Calculated properties

r2SCAN on HSE06 geometries run on rocksalt magnesium oxide, (Ti_{Mg}–N_{O}) defect complex, charge +2, spin 1/2, about C2v symmetry, nucleus: N with 1 Ti at 2.00 Å and 5 Mg at 2.18 to 2.25 Å, part of the defect and with the most spin (remark: in a test radical the isotropic part was over 25% off the all-electron value) finished: ¹⁴N Fermi contact hyperfine constant = 33.3 MHz, ¹⁴N dipolar HFCC A_dip (A∥ = A_iso + 2A_dip) = 32.9 MHz
DFT-r2SCAN run on a-InGaO (In:Ga = 1:5), O atom (bonded to 2 In and 1 Ga at 1.86 to 2.26 Å), defect-free quenched configuration #3 (remark: such values missed their lab check; a learned potential made the glass) finished: ¹⁷O quadrupolar coupling constant C_Q = 3.95 MHz, η (EFG) = 0.79
DFT-r2SCAN run on zirconium disilicide (Cmcm), unsupported Ø 0.93 nm nanowire with [100] axial orientation, made, 15-atom Zr5Si10 repeat unit, axial transport at 300 K (remark: not checked against measurements; partly reconstructed from the ideal cut; magnetic here, unlike the bulk, perhaps spuriously; its moments gain little, and may vanish with more k-points) finished: ballistic Landauer conductance = 1.99 G₀, conductance per unit cross-section in the ballistic limit = 0.226 ×10¹⁵ S/m², conductance per unit cross section relative to bulk in the ballistic limit = 0.682, σ/σ_bulk (same constant τ) = 0.432, majority-spin ballistic conductance fraction G_maj/(G_maj + G_min) = 73 %
ωB97M-V/SMD//B3LYP-D4 run on conversion of CH3C(O)OOH and Si(NH2)3(SiH3) to CH3COOH and Si(NH2)3(OSiH3) in an aqueous medium, non-ionized species at 1 mol·L⁻¹ in pure water, solvent not modeled explicitly (remark: checked against only a few measurements) finished: Gibbs free energy of reaction at 25 °C = -550.7 kJ mol⁻¹, ΔE_elec of reaction = -564.7 kJ mol⁻¹
rev-vdW-DF2 run on AbC/CbA-stacked SnSSe over SnS2 (S, Sn and Se planes from the bottom up), sites labeled bottom to top, uppercase for anions and lowercase for cations, strained to the same lattice parameter (remark: not checked against measurements) finished: change in electrostatic potential from the bottom vacuum to the top vacuum = 323.7 mV
optB88-vdW//rev-vdW-DF2 run on reaction Rh(C2H4)2(Cp)* + O* → Rh(C2H4)2* + cyclo[CH(O)CHCHCHCH]* on Rh(100) (remark: this method puts whole depositions too far uphill; an adsorbate's ring lies on the surface, and has nearly left its metal) finished: reaction energy with each species adsorbed separately = -0.54 eV
DFT-r2SCAN run on a-InGaO (In:Ga = 3:1), O atom (bonded to 2 In and 1 Ga; 2.92 Å from the defect) at an O vacancy holding two H (charge +2; as one H on metal and a hydroxyl; the missing O was bonded to 3 In and 1 Ga; nearest metals Ga at 2.0 Å, In at 2.1 Å, In at 2.2 Å, In at 2.4 Å and In at 3.6 Å) (remark: not checked against measurements; a learned potential made the glass; without the cell's charged background, about 0.2 eV higher per unit of positive charge; with the core hole its sign may differ) finished: initial-state contribution to the O 1s binding energy shift from the average over O atoms in the defect-free film = 0.05 eV, O 1s BE shift (initial state only, same atom, defective minus pristine) = 0.29 eV
r2SCAN ΔSCF on r2SCAN+rVV10 geometries run on bare (111)-oriented aluminum surface, N atom (bonded to 2 H and N, and to Al of the surface) of intact adsorbed N2H4, areal coverage of 0.91 per square nanometer (remark: its lab check passed, but had no case like this) finished: N 1s BE (vs. EF, one-point calibration to experiment) = 401.27 eV
DFT-HSE06 run on hexagonal gallium nitride, (v_{Ga}–Ge_{Ga}) defect complex, N↑ − N↓ equivalent to 1 μB at q = -1 and 0 μB at q = -2 (remark: such barriers missed their lab check, and real ones can be far lower) finished: height of the crossing point above the initial-state minimum in the configuration coordinate diagram, electron capture at q = -1 = 0.15 eV, Eb (Marcus), electron capture, q = -1 = 0.21 eV, Marcus barrier for valence-band hole capture by the -2 charge state = 0.67 eV
PBEsol ΔSCF on r2SCAN+rVV10 geometries run on a-Si3N4 terminated by F (4.3 nm⁻²) and NH (4.3 nm⁻²), C atom (in C2H3O2; bonded to 2 O and C) of reacted acetic acid (split into C2H3O2 (on Si) and H (on N)), areal coverage of 0.86 per square nanometer (remark: not checked against measurements; one small patch, and a learned potential made the glass; the surface is metastable, as it has a lower form; other products may be lower; less sure, as electrons probably drifted into a level that the hole pulls down) finished: C 1s XPS chemical shift referenced to the C atom bonded to C and 2 O in the free AcOH molecule = -1.30 eV
LAK on r2SCAN geometries run on SiGe (space group F-43m) doped with Cd to 1.5×10²¹ cm⁻³ (6.25% substitution of Ge), ordered alloy, periodically repeated neutral dopants, lattice constants fixed at the undoped r2SCAN values, no SOC (remark: not checked against measurements) finished: doping-induced shift of the lowest sublevel of the split valence band edge = -0.726 eV, weight of the lowest split VBM level in the spectral function = 26 %, dopant-induced energy shift of the second-lowest-lying state split from the valence-band edge = 0.540 eV, spectral weight of the second-lowest sublevel of the split valence band edge = 71 %
PBEsol ΔSCF on r2SCAN+rVV10 geometries run on AlN(0001), with OH on three in four of the top Al atoms and H2O on the rest, O atom (bonded to Mo; accepting 2 H bonds from O; one of 2 alike) of intact adsorbed MoO2Cl2, coverage 1.00 per nm² (remark: its lab check passed, but had no case like this; the slab has an unscreened polarization field; the surface is metastable, as it has a lower form; the slab's own field lowers the top's lines by roughly 0.55 eV against the substrate's; less sure, as electrons probably drifted into a level that the hole pulls down) finished: O 1s core ionization energy (relative to the vacuum level of the surface with no adsorbate, calibrated using one experimental peak) = 536.36 eV
HSE06 (partly with r2SCAN force constants) + T-matrix run on diamond-cubic Ge (Fd-3m), Rh on Ge's site, charge -1 (remark: not checked against measurements; rough, as its electronic state depends on the k-points; rough, as an atom is too loosely held to be harmonic; the force constants are rough) finished: lowest resonance frequency in phonon scattering from the phase shifts, including broad resonances = 0.71 THz
PBEsol on HSE06 geometries run on HfSiO4 (I41/amd), Sc on Hf's site, charge +1, spin 1, about C1 symmetry, nucleus: Hf with 8 O at 2.06 to 2.28 Å, 4.07 Å from the atom with the most spin (remark: a lower, rearranged state exists) finished: Voronoi atomic spin population ρ = -0.009 electrons
r2SCAN+rVV10 run on Ir(111) with no preadsorbed species, band of the skeletal bend at CH bonded to two C and Ru (mixed with the antisymmetric Ru-C stretch of CH bonded to two C and Ru; the lower in wavenumber of 2 such; 2 modes per cell) at the reacting site after the step RuCp2 → Ru(C5H5)* + C5H5*, simulation cell of 1.0 nm² (remark: not checked against measurements; the product may have lower forms) finished: per-cell infrared absorption intensity for light polarized normal to the surface = 0.1 km/mol
DFT-r2SCAN run on cubic yttria, (v_{Y}–N_{O}) defect complex, charge +2, C1 symmetry, local vibrational mode: the 2nd highest of 3, an asymmetric O-N-O stretch (remark: its lab check passed, but had no case like this) finished: harmonic wavenumber shift Δν for ¹⁵N-for-¹⁴N substitution at the defect's nitrogen atom = -26.0 cm-1, harmonic isotopic shift on replacing ¹⁶O with ¹⁸O at a site 1.27 Å from the defect's N = -18.9 cm-1
DFT-r2SCAN run on amorphous mixed oxide of indium, gallium and zinc in the atomic proportions 2:1:3, O atom (bonded to 1 In, 1 Ga and 1 Zn; 2.88 Å from the defect) at interstitial H (charge -1; as H on metal; nearest metals Ga at 1.6 Å, In at 1.9 Å, Zn at 2.7 Å, Zn at 3.0 Å and Ga at 3.2 Å) (remark: not checked against measurements; a learned potential made the glass; usually not the lowest form at this charge; without the cell's charged background, about 0.2 eV higher per unit of positive charge; with the core hole its sign may differ) finished: initial-state contribution to the O 1s binding energy shift from the average over O atoms in the defect-free film = -0.10 eV, O 1s BE shift (initial state only, same atom, defective minus pristine) = -0.16 eV
r2SCAN+rVV10 run on a-As2Se3, reaction As-As + HCl → As-Cl + H-As of one molecule with one As-As bond, at one 2.5 Å bond picked as typical, with the attacked As bonded to 2 Se and 1 As, and the leaving As to 2 Se and 1 As at angles of 89° and 101° to the bond, with the molecule beside it, before it reacts (remark: a learned potential made the glass) finished: r(As_attacked···As_leaving) = 2.49 Å, r(As_attacked–Cl_molecule) = 3.70 Å, d(Cl_molecule–H_transferred) = 1.36 Å, interatomic distance between the departing As and the migrating H = 5.02 Å
r2SCAN on r2SCAN+rVV10 geometries run on bare (110)-oriented tantalum surface, surface Ta atom (bonded to 10 Ta, and to Cl of the adsorbate; 0.1 Å above the adsorbate-free surface's top heavy atom; one of 9 alike) beside the adsorbed product of the step TaCl5 → TaCl4* + Cl*, areal coverage of 0.81 per square nanometer (remark: the product may have lower forms) finished: ground-state QTAIM charge of Ta = 0.11 e, Q_Bader of Ta (final state, incl. core-hole charge) = -0.57 e, spread of the Ta 4f7/2 initial-state shifts across like atoms (highest minus lowest) = 0.33 eV
DFT-HSE06 run on β-Ga2O3 (C2/m), F on O's site next to a vacancy of Ga, on the Ga site with 4 O neighbours at a mean 1.84 Å and the O site with 3 Ga neighbours at a mean 1.91 Å, net spin 1 μB at charge -1 and 0 μB at charge -2, in a metastable form at charge -1 (remark: the carrier changes its orbital on the way; the host also self-traps holes; such barriers missed their lab check, and real ones can be far lower) finished: Marcus barrier for valence-band hole capture by the -2 charge state = 0.02 eV
DFT-PBEsol run on cobalt aluminide (Pm-3m), (001)[100] shear loading, all other σij = 0 finished: true shear stress at a shear strain of 21% = 25.7 GPa, true shear stress at a shear strain of 24.5% = 27.3 GPa, true shear stress at a shear strain of 28% = 28.0 GPa, true shear stress at a shear strain of 31.5% = 27.0 GPa
DFT-HSE06 run on V_O–F pair near the orthorhombic Hf0.5Zr0.5O2(100)/amorphous Al2O3 heterointerface, 0.7 Å into the a-Al2O3 from interface 1 (remark: one site in one model) finished: net spin magnetic moment in charge state +1 = 0.00 μB, d_min of the F atom (bond to Al, q = +1) = 1.810 Å, intrinsic atomic orbital charge, F atom, q = +1 = -0.48 e
PBEsol ΔSCF on r2SCAN+rVV10 geometries run on bare TiN(100), surface Ti atom (bonded to 5 N, and to Cl of the adsorbate; level with the adsorbate-free surface's top heavy atom; one of 5 alike) beside reacted WCl6 (split into Cl4W (on N and Ti) and 2 × Cl (on Ti)), coverage 0.86 per nm² (remark: its lab check passed, but had no case like this; its calibration, in a metal, may not carry over; other products may be lower) finished: Ti 2p3/2 BE (vs. EF, one-point calibration to experiment) = 454.98 eV
DFT-HSE06 run on bilayer of a-Hf0.5Zr0.5O2 on top of a-SiO2, Si atom (bonded to 3 O at 1.63 to 1.68 Å and 1 Si at 2.58 Å; 1.4 Å from the defect's centre; 2.0 Å into the amorphous SiO2 from the interface) at an O vacancy (charge 0; 3.1 Å into the amorphous SiO2 from the interface) in a stack (remark: one small model of the interface) finished: IAO partial charge on Si in the ground state = 1.32 e
HSE06 ΔSCF run on bilayer of a-HfO2 on top of a-Al2O3, O atom (bonded to 1 H at 0.98 Å and 2 Hf at 2.17 to 2.26 Å; bonded to the added H; 2.1 Å into the amorphous HfO2 from the interface) at interstitial H (charge +1; 1.9 Å into the amorphous HfO2 from the interface) in a stack (remark: atoms' shifts narrowly missed their lab check; one small model of the interface; includes a wider rearrangement of the stack) finished: O 1s core-level shift relative to the same atom in the defect-free structure = 1.69 eV
r2SCAN ΔSCF on r2SCAN+rVV10 geometries run on amorphous HfO2 with 6.7 F atoms/nm², F atom (bonded to H, and to Hf of the surface; donating an H bond to F) of intact adsorbed HF, areal coverage of 0.84 per square nanometer (remark: not checked against measurements; one small patch, and a learned potential made the glass; the surface is metastable, as it has a lower form; at best metastable, as a reacted form is lower; a bond of the surface opens) finished: F 1s XPS chemical shift referenced to the F atom bonded to H in the free HF molecule = -1.40 eV, ΔBE_initial(F 1s) vs. F bonded to H in HF(g) = 1.24 eV, F 1s core-level shift minus its initial-state part, relative to F bonded to H in gas-phase HF = -2.64 eV
PBEsol on HSE06 geometries run on tetragonal germania, (N_{O}–As_{Ge}) defect complex, charge +1, spin 1/2, about Cs symmetry, nucleus: O with 3 Ge at 1.87 to 1.91 Å, 2.69 Å from the atom with the most spin, mean of 2 alike finished: ¹⁷O Fermi contact term = -3.58 MHz, ¹⁷O anisotropic hfi parameter (A∥ − a)/2 = -4.84 MHz, ¹⁷O quadrupolar coupling constant CQ = 7.49 MHz, Voronoi atomic spin population ρ = 0.027 electrons
TASK run on oxygen interstitial (O_i) in the vicinity of the bixbyite In2O3(001)–amorphous Al2O3 interface, 0.0 Å into the amorphous Al2O3 from interface 2, bonded to 2 Al + 1 O at charge +2, bonded to 4 In at charge -2 (remark: one site in one model; a metastable level in HSE06; its depth differs with its charge; the same calculation in HSE06 missed its lab check) finished: 0/-1 thermodynamic transition level with respect to the VBM of bixbyite In2O3 = 2.19 eV
RPBE ΔSCF on r2SCAN+rVV10 geometries run on bare (100)-oriented copper surface, Cl atom (bonded to 4 Cu of the surface) of reacted SiH2Cl2 (split into ClH2Si (on Cu) and Cl (on Cu)), areal coverage of 0.99 per square nanometer (remark: its lab check passed, but had no case like this; other products may be lower) finished: Cl 2p3/2 BE (vs. EF, one-point calibration to experiment) = 198.75 eV
ωB97X-D3(BJ) run on gaseous Co(C2Me2)(CO)2(NO), name: (2-butyne)dicarbonyl(nitrosyl)cobalt finished: θ(C–Co–N) = 114 degrees, C2Me2-Co-N angle = 115 degrees
DFT-HSE06 run on 4H-SiC (P63mc), carbon-site manganese, manganese shifted off the quasicubic carbon position in the 4H phase, akin to an interstitial with an adjacent vacancy, net charge +1, 2 unpaired electrons (remark: from a small supercell, whose images affect the defect strongly) finished: interatomic distance between Mn and the 4th nearest of the silicon atoms neighboring it or its starting position = 2.71 Å, stretching constant k(Mn–Si) for the 4th nearest Si among atoms neighboring Mn or its starting site = -0.3 eV/Å²
PBEsol on r2SCAN geometries run on monoclinic-phase HfO2(010) capacitor with Mo(110) electrodes and 5.6 excess O atoms per nm², Ti on Hf's site (3.2 Å into the monoclinic HfO2(010) from the electrode's outer plane; nearest its centre are Ti at 0.0 Å, O at 1.9 Å and O at 1.9 Å) in a stack (remark: atoms' shifts narrowly missed their lab check; one small model of the interface) finished: defect-induced initial-state Hf 4f core-level shift for one atom 3.3 Å from the defect center = 0.00 eV, defect-induced initial-state Hf 4f binding-energy shift averaged over 3 atoms 3.4 Å from the defect center (lower-valued of 2 site types at that distance) = -0.07 eV, initial-state Hf 4f BE shift due to the defect for the atom with the higher of 2 distinct values 3.4 Å from its center = 0.00 eV, defect-induced initial-state O 1s core-level shift for one atom 3.5 Å from the defect center = 0.02 eV, defect-induced initial-state Mo 3d core-level shift for one atom 3.5 Å from the defect center = 0.00 eV, defect-induced initial-state Mo 3d core-level shift for one atom 3.6 Å from the defect center = 0.03 eV